ωB97M-V/SMD//B3LYP-D4 with no outer waters run on aqueous [Mn(C2H7NO)(OH)(H2O)3]⁺, octahedral, sextet, ligand bound by 1 alcohol OH and 1 amine N, protonated at coordinated alcohol O; ligand, in any protonation state: ethanolamine finished: Wiberg bond order of the Mn–N(amine) bond = 0.17, WBO(Mn–OH, ligand alcohol) = 0.12, bond order between manganese and coordinated OH⁻ from Wiberg analysis = 0.33, smallest Wiberg bond order among the Mn–OH2 bonds = 0.12, maximum Mn–OH₂ Wiberg bond index = 0.13